DFT results

formula	space group	theory	calculated band gap including spin-orbit coupling [eV]
Sc2Ru3Sn5	I-43m	r2SCAN	0.00